DFT results

RuCo2Ni2Si10 (I4/mmm, #139) / r2SCAN / density of states within about 0.4 eV of the Fermi level: 0.282 states/eV per atom
AgAl (Pmmn, #59), neutral Ag-site vacancy, 32-atom cell / WC / density of states within about 0.4 eV of the Fermi level: 0.270 states/eV per atom